First-principles data

N on O's site in amorphous InGaZnO4 of low density (5.53 g/cm³) (mean over sites) was studied in DD-PBE0 (remark: a learned potential made the glass; not checked against measurements, and a related check on crystals missed; a single hole may be bound too weakly), where its effective Hubbard correlation energy U of the defect equals 0.02 eV.
interstitial O2 in amorphous In-Ga-O (In:Ga = 2:1) (at a site beside a void where it rests at charge 0 as a triplet O2 molecule, with O bonded to Ga at 2.33 Å, and O bonded to In at 2.41 Å) was studied in HSE06 (remark: a learned potential made the glass; not checked against measurements, and a related check on crystals missed; one site in one model; includes a lasting rearrangement of the glass), where its effective Hubbard correlation energy U of the defect equals 0.99 eV.
Within HSE06, N on O's site in amorphous In-Ga-Zn oxide (In:Ga:Zn = 2:3:1) (at an O site originally bonded to Ga at 1.81 Å, Ga at 1.87 Å, In at 2.25 Å) (remark: a learned potential made the glass; not checked against measurements, and a related check on crystals missed; a single hole may be bound too weakly; one site in one model) is found to have an effective Hubbard correlation energy U of the defect of -0.44 eV.
Within TASK, interstitial H near the interface of pseudomorphic Si on Si0.75Ge0.25(001) (1.3 Å deep in the Si from interface 1, bonds to 2 Si at charge +1 vs. 1 Si at charge -1) (remark: one site in one model; the same calculation in HSE06 missed its lab check) is found to have a U_eff = E(q+1) + E(q−1) − 2E(q) at q = 0 of -0.10 eV.
a C dangling bond (backed by three Si, a C adatom on the hollow site) near the interface of SiO2 on the polar faces of 4H-SiC (model 3) (0.4 Å into the amorphous SiO2 from interface 1, the Si face, (0001), of 4H-SiC against SiO2) was studied in HSE06 (remark: one site in one model; this method missed its lab check), where its U_eff = E(q+1) + E(q−1) − 2E(q) at q = 0 equals 1.97 eV.
oxygen vacancy near the a-HfO2/a-InGaZn4O7 interface (6.7 Å from interface 1 in a-InGaZn4O7, coordinated by 2 Ga and 1 Zn) was studied in r²SCAN (remark: one site in one model; not converged with the cell's size; a lower structure may be missing; the same calculation in HSE06 missed its lab check), where its U_eff = E(q+1) + E(q−1) − 2E(q) at q = +1 equals -2.38 eV.
Within HISS, a dangling bond of Si3≡Si• type near the Si(001)/HfO2 interface (0.7 Å from the bottom HfO2/Si(001) interface (interface 2), on the Si side) (remark: one site in one model; the same calculation in HSE06 failed its lab check) is found to have a U_eff = E(q+1) + E(q−1) − 2E(q) at q = 0 of 0.27 eV.
A Si dangling bond (backed by three Si, a centre of the Pb family) near the interface of nitrided SiO2 on Si(001) (z = 1.0 Å into Si, with z = 0 at interface 1) was studied in HISS (remark: one site in one model; the same calculation in HSE06 failed its lab check), where its U_eff = E(q+1) + E(q−1) − 2E(q) at q = 0 equals 1.52 eV.
Within r²SCAN, N_O in amorphous In-Ga-Zn-O (In:Ga:Zn = 1:4:1) (oxygen position formerly bound to gallium (1.82 Å), zinc (1.96 Å) and indium (2.08 Å)) (remark: a learned potential made the glass; not checked against measurements, and a related check on crystals missed; a single hole may be bound too weakly; one site in one model) is found to have an effective Hubbard correlation energy U of the defect of 1.22 eV.
O_i in a-In-Zn-O (In:Zn = 1:1) (site with a peroxide configuration at q = 0, one O bonded to two In (2.16, 2.16 Å), the other to Zn (2.01 Å) and In (2.23 Å)) was studied in DD-PBE0 (remark: a learned potential made the glass; not checked against measurements, and a related check on crystals missed; a single hole may be bound too weakly; one site in one model), where its effective Hubbard correlation energy U of the defect equals -1.29 eV.
Within r²SCAN, interstitial hydrogen near the interface between amorphous Al2O3 and the underlying amorphous SiO2 (amorphous SiO2 layer, 0.3 Å away from interface 2, bonded to 1 oxygen when the charge is +1 and to 1 aluminum when it is -1) (remark: one site in one model; the H stays a proton, with its electrons on the stack's own atoms; the same calculation in HSE06 missed its lab check) is found to have a U_eff = E(q+1) + E(q−1) − 2E(q) at q = 0 of -2.50 eV.
a Ga vacancy near the interface of Al2O3 on GaN(0001) (6.1 Å into GaN from interface 1, Ga-face GaN (0001) / Al2O3, 4-fold N coordination) was studied in r²SCAN (remark: one site in one model; a broken-symmetry spin state; the same calculation in HSE06 missed its lab check), where its U_eff = E(q+1) + E(q−1) − 2E(q) at q = 0 equals 0.90 eV.
a Si dangling bond (backed by three Si) near the interface of SiO2 on Si0.75Ge0.25(001) strained to Si (0.8 Å into the Si0.75Ge0.25 from interface 2) was studied in HSE06 (remark: one site in one model; this method failed its lab check on Si and SiC), where its U_eff = E(q+1) + E(q−1) − 2E(q) at q = 0 equals 0.99 eV.
Within HSE06, near-interface H interstitial in Si4O5N2/Si(001) (amorphous Si4O5N2 layer, 4.3 Å away from interface 1, bonded to 1 nitrogen when the charge is +1 and to 1 silicon when it is -1) (remark: one site in one model; this method missed its lab check) is found to have a U_eff = E(q+1) + E(q−1) − 2E(q) at q = 0 of -2.18 eV.